crystal; symmetry; functional; result
BSeF; Pm; HSE06; "computed minimum vertical gap between the valence and conduction bands 4.43 eV; computed band gap in the presence of spin-orbit coupling 4.36 eV"
AgNa2SbCl6; R3; HSE06; "computed minimum vertical gap between the valence and conduction bands 3.88 eV; computed band gap in the presence of spin-orbit coupling 3.29 eV; computed smallest same-k valence-to-conduction gap with SOC 3.66 eV"
Ba3SbBO3; P63/mmc; GW (G₀W₀@r²SCAN); "computed minimum vertical gap between the valence and conduction bands 3.02 eV; quasiparticle weight at the valence band maximum 0.78; renormalisation factor Z at the conduction-band minimum 0.80; computed band gap in the presence of spin-orbit coupling 2.95 eV; computed smallest same-k valence-to-conduction gap with SOC 2.95 eV"
Zr3Sr2O8; C2/m; HSE06; "computed minimum vertical gap between the valence and conduction bands 5.69 eV; computed band gap in the presence of spin-orbit coupling 5.51 eV"
ScAuSrTe3; Cmcm; HSE06; "computed minimum vertical gap between the valence and conduction bands 1.08 eV; computed band gap in the presence of spin-orbit coupling 0.72 eV; computed smallest same-k valence-to-conduction gap with SOC 0.88 eV"
IrCa2Li3O6; C2/m; HSE06; computed minimum vertical gap between the valence and conduction bands 1.82 eV
Cs2PdH6; Fm-3m; HSE06; "computed minimum vertical gap between the valence and conduction bands 4.39 eV; computed band gap in the presence of spin-orbit coupling 4.38 eV"
MnRbPS4; I4/mcm; HSE06; computed minimum vertical gap between the valence and conduction bands 2.46 eV